We ran r²SCAN+D3(BJ)-ATM on the (100) facet of CaFSe2Y (space group P4/nmm, no. 129) (5.9 Å film) (remark: doubtful: the cell's symmetry or starting geometry may have kept it from a lower structure) and found that its electron affinity (EA) is 4.72 eV. We ran r2SCAN meta-GGA on the (10-10) facet of O2SrZn (space group P3121, no. 152) (11.4 Å film) and found that its electron affinity (EA) is 2.06 eV. We ran WC on the (11-20) facet of BaLiP (space group P-6m2, no. 187) (13.1 Å film) and found that its electron affinity (EA) is 1.50 eV. We ran HISS on the (11-20) facet of BaF6V (space group R-3m, no. 166) (3.7 Å film) and found that its electron affinity (EA) is 4.53 eV. We ran HSE06 hybrid DFT on the (100) surface of NaCd2InS4 (space group I-42m) (6.0 Å film) and found that its electron affinity (EA) is 3.78 eV. When a (100) film of Rb3NiO2 (about 9 Å thick, with Cs for the outermost Rb) is calculated with MS-B86bl, the electron affinity (EA) is 0.99 eV. We ran HSE06 hybrid DFT on the (100) facet of K2O4PTl (space group Imm2, no. 44) (11.3 Å film) and found that its electron affinity (EA) is 1.02 eV. We ran DFT (PBEsol) on the (010) surface of In5N2AsSb2 (space group Cm) (4.0 Å film) and found that its electron affinity (EA) is 3.65 eV. When the (11-20) surface of In5N3As2 (space group R-3m) (5.2 Å film) is calculated with r2SCAN meta-GGA, the electron affinity (EA) is 3.94 eV. We ran DFT (PBEsol) on the (110) facet of chalcopyrite CdSb2Sn (9.2 Å film) and found that its electron affinity (EA) is 4.39 eV. When the (010) facet of Nb2Te3 (space group P21/m, no. 11) (3.6 Å film) is calculated with r2SCAN meta-GGA, the electron affinity (EA) is 4.57 eV. We ran vdW-DF-cx on the (10-10) facet of FSeY (space group P63/mmc, no. 194) (10.5 Å film) and found that its electron affinity (EA) is 4.13 eV. We ran mTASK on the (100) facet of MgNa2Se4Sn (space group I-4, no. 82) (6.9 Å film) and found that its electron affinity (EA) is 2.98 eV. We ran DFT-LDA on the (010) facet of CdCuGaS3 (space group Cm, no. 8) (3.8 Å film) and found that its electron affinity (EA) is 3.85 eV. When the (11-20) surface of GaAl4AsSb4 (space group R3m) (8.6 Å film) is calculated with PBEsol+D3(BJ), the electron affinity (EA) is 3.98 eV. When a two-dimensional (2D) nanosheet of I2NbSe2 is calculated with DFT (PBEsol), the electron affinity (EA) is 4.14 eV.